{"formula": "AgAu3Hg4Te4I4", "sg": "Pm", "xc": "PBEsol", "remark": "doubtful: the cell and its end members may not have kept one structure", "formation energy referenced to the Pmma phases of AgHgTeI and AuHgTeI [meV/atom]": -6.741}
{"formula": "Ag3AuHg4Te4I4", "sg": "Pm", "xc": "r2SCAN0", "remark": "doubtful: it includes the strain energy of another functional's geometry", "formation energy referenced to the Pmma phases of AgHgTeI and AuHgTeI [meV/atom]": 11.01}